Simulation summary

With GGA-PBEsol, we obtain for PtNi2Zn (space group I-4m2) a bulk modulus B0 of 211 GPa.

Calculations on ScKS₂ (space group P3̄m1) with HISS yield a bulk modulus B0 of 54 GPa.

Calculations on CuRuZrMg (space group P4mm) with PET-OMat-S (machine-learned potential) yield a bulk modulus B0 of 103 GPa.

Calculations on SrGeBr₆ (space group Fm3̄m) with PET-MAD-S 1.6 (machine-learned potential) yield a bulk modulus B0 of 21 GPa.

With HSE, we obtain for SnCdRhRu (space group F4̄3m) a bulk modulus B0 of 185 GPa.

With MACE-MPA-0+D3(BJ) (machine-learned potential), we obtain for ScAlWO6 (space group P-31c) a bulk modulus B0 of 201 GPa.

Calculations on CuPS₄ (space group P1̄) with HSE06+D3(BJ) yield a bulk modulus B0 of 20 GPa.

With MACE-MPA-0 (machine-learned potential), we obtain for AgBa₂RbBr₆ (space group R3) a bulk modulus B0 of 16 GPa.

With GGA-PBEsol, we obtain for Cd2Zn3S2Se3 (space group R3m) a bulk modulus B0 of 62 GPa.

Calculations on Nb6PdRh (space group Pm-3) with PET-OMAD-S (machine-learned potential) yield a bulk modulus B0 of 180 GPa.

Calculations on Li₂GeSiS₄ (space group Fmm2) with GGA-PBEsol yield a bulk modulus B0 of 38 GPa.

Calculations on Ta₃NaRb₂O₉ (space group P3̄m1) with MACE-MPA-0 (machine-learned potential) yield a bulk modulus B0 of 179 GPa.

Calculations on Co₃ZrB (space group Pm3̄m) with HSE yield a bulk modulus B0 of 239 GPa.

With GGA-PBEsol, we obtain for AlMo₂ (space group I4/mcm) a bulk modulus B0 of 207 GPa.

With SevenNet-l3i5 (machine-learned potential), we obtain for ThSr₂S₄ (space group Cmmm) a bulk modulus B0 of 35 GPa.

Calculations on PdCeSb (space group P6₃/mmc) with PET-OMat-S (machine-learned potential) yield a bulk modulus B0 of 72 GPa.

Calculations on ordered Mg₀.₅Hg₀.₅Te (space group Pmn2₁) with GGA-PBEsol yield a bulk modulus B0 of 38 GPa.

With PET-OMAD-S (machine-learned potential), we obtain for GaCdCuS₃ (space group Cm) a bulk modulus B0 of 73 GPa.

With HSE, we obtain for MoTa₄ (space group R3̄m) a bulk modulus B0 of 216 GPa.

Calculations on AuAsO2 (space group P21/m) with r²SCAN (remark: doubtful: it relaxed to a cell whose proportions differ from the given one's by over 8%) yield a bulk modulus B0 of 26 GPa.

With GGA-PBEsol, we obtain for ZnHg₂CdTe₃S (space group Pm) a bulk modulus B0 of 46 GPa.

With PET-MAD-S 1.6 (machine-learned potential), we obtain for CuMo₂ (space group I4/mmm) a bulk modulus B0 of 208 GPa.

With GGA-PBEsol, we obtain for ordered Ba₀.₈₇₅Sr₀.₁₂₅Si₂ (space group Pm) a bulk modulus B0 of 36 GPa.

Calculations on Pb₂Ba₂As₂O (space group I4/mmm) with HSE yield a bulk modulus B0 of 47 GPa.

Calculations on Ge4AsP3 (space group I4mm) with SevenNet-0 (machine-learned potential) yield a bulk modulus B0 of 67 GPa.

Calculations on Ru₄ZrMg (space group F4̄3m) with DFT-LDA yield a bulk modulus B0 of 229 GPa.

With GGA-PBEsol, we obtain for Pd₂NiPt₆Co₃ (space group P1̄) a bulk modulus B0 of 250 GPa.

Calculations on Sn₂SrRb₂Se₄ (space group C2/m) with PET-MAD-S 1.6 (machine-learned potential) yield a bulk modulus B0 of 21 GPa.

With GGA-PBEsol, we obtain for InAg₅ (space group P6̄2m) a bulk modulus B0 of 110 GPa.

With GGA-PBEsol, we obtain for CdRa₂SeO₆ (space group Fm3̄m) a bulk modulus B0 of 119 GPa.

Calculations on CuGe₂As₃ (space group Imm2) with GGA-PBEsol yield a bulk modulus B0 of 72 GPa.

With rVV10, we obtain for TiZrHfS₆ (space group P312) a bulk modulus B0 of 41 GPa.